Simulation summary

Calculations on CoPt6In (#123) ((001)-plane biaxial strain: -0.5%) with DFT-PBEsol (remark: not the ground state) yield a DOS within ~0.2 eV of E_F of 1.145 states/eV per atom, an electron spin polarization in an energy window around E_F of -24.48 %, a largest local magnetic moment (spin contribution) of 2.064 μ_B, an E_MAE (easy axis > 0) of 0.047 meV per atom, a uniaxial magnetocrystalline anisotropy constant K_u (positive for easy axis) of 0.500 MJ/m³ and an orbital magnetic moment μ_L of the most magnetic species of 0.019 μ_B.
Calculations on HfRu2NiGe2 (#115) with MS1 yield a DOS within ~0.2 eV of E_F of 0.378 states/eV per atom.